Simulation summary

formula; space group; theory; remark; E_mix (ref. YSc2InN4 and YSc2GaN4, both R3m) [meV atom⁻¹]
Y2Sc4InGaN8; Pm, monoclinic; revPBE; doubtful: it includes the strain energy of another functional's geometry; 8.039